First-principles data

We ran r2SCAN+rVV10 on a Hf atom (in HfI2; bonded to 2 I, and to 3 O of the surface) of the adsorbed product of the step O-H* + O-HfI3* → (O)2HfI2* + HI (earlier: HfI4 binds at O-H and loses I as HI) on hydroxylated (-111) face of monoclinic-phase HfO2 bearing 2.3 terminal and 2.3 bridging OH groups per square nanometer (areal coverage of 0.76 per square nanometer) (remark: the product may have lower forms) and found that its smallest bonded Hf–I distance is 2.73 angstrom, its longest Hf–I bond is 2.93 angstrom, its shortest Hf(adsorbate)–O(surface) bond length is 1.88 angstrom, its d_max(Hf–O_surf) is 2.12 angstrom and its height along the surface normal, measured from the adsorbate-free slab's topmost heavy atom is 0.5 angstrom. We ran r2SCAN+rVV10 on a Hf atom (bonded to 4 I, and to 2 N of the surface) of intact adsorbed HfI4 on amorphous Si3N4 bearing 4.3 NH2 groups and 4.3 NH groups per square nanometer (areal coverage of 0.86 per square nanometer) (remark: one small patch, and a learned potential made the glass; the surface is metastable, as it has a lower form; at best metastable, as a reacted form is lower) and found that its smallest bonded Hf–I distance is 2.74 angstrom, its longest Hf–I bond is 2.87 angstrom, its shortest Hf(adsorbate)–N(surface) bond length is 2.33 angstrom, its d_max(Hf–N_surf) is 2.34 angstrom and its height along the surface normal, measured from the adsorbate-free slab's topmost heavy atom is 0.9 angstrom.